Simulation summary

Within LAK on r2SCAN geometries, a Ga atom (bonded to 4 O; to 5 O without the defect; 2.17 Å from the defect) at an O vacancy (charge 0; the missing O was bonded to 3 Ga; nearest metals Ga at 1.7 Å, Ga at 2.2 Å, Ga at 2.2 Å, Ga at 3.4 Å and Ga at 3.5 Å) in amorphous In-Ga-O with In:Ga = 1:5 (remark: such values missed their lab check; a learned potential made the glass; includes a lasting rearrangement of the glass) is found to have a quadrupole coupling C_Q of ⁷¹Ga of -18.5 MHz. Within HSE06 on r2SCAN geometries, a Ga atom (bonded to 5 O; 2.54 Å from the defect) at interstitial H (charge -1; as a hydroxyl; nearest metals Ga at 2.5 Å, Ga at 2.5 Å, Ga at 2.7 Å, Ga at 3.2 Å and Ga at 3.2 Å) in amorphous Ga2O3 (remark: such values missed their lab check; a learned potential made the glass; metals trap two of the electrons) is found to have a quadrupole coupling C_Q of ⁷¹Ga of -15.2 MHz. A Ga atom (bonded to 5 O; 3.57 Å from the defect) at an O vacancy holding one H (charge -1; as H on metal; the missing O was bonded to 2 Ga and 1 Zn; nearest metals Ga at 1.6 Å, Ga at 1.6 Å, Zn at 2.3 Å, Ga at 2.9 Å and Ga at 3.1 Å) in amorphous Ga-Zn oxide (Ga:Zn = 5:1) was studied in LAK on r2SCAN geometries (remark: such values missed their lab check; a learned potential made the glass; metals trap two of the electrons; the sign means little, as η is near 1), where its quadrupole coupling C_Q of ⁷¹Ga equals 11.2 MHz. A Ga atom (bonded to 4 O at 1.80 to 1.89 Å) in amorphous Ga-Zn-O with Ga:Zn = 1:1 (quenched sample no. 8, free of defects) was studied in LAK on r2SCAN geometries (remark: such values missed their lab check; a learned potential made the glass), where its quadrupole coupling C_Q of ⁷¹Ga equals -16.8 MHz.